Computed values

| formula | case | theory | In(5p) character of the attached electron's orbital at the anion's equilibrium geometry [%] | In(5s) character of the attached electron's orbital at the anion's equilibrium geometry [%] | C(2p) character of the attached electron's orbital at the anion's equilibrium geometry [%] | H(1s) character of the attached electron's orbital at the anion's equilibrium geometry [%] | fraction of the excess-electron orbital not spanned by the occupied free-atom shells at the anion equilibrium geometry [%] | root-mean-square radius of the excess electron's orbital at the optimized anion geometry [Å] |
|---|---|---|---|---|---|---|---|---|
| gaseous InHMe | name: hydrido(methyl)indium | ωB97M-V//ωB97X-D3(BJ) | 43 | 29 | 11 | 11 | 4 | 2.2 |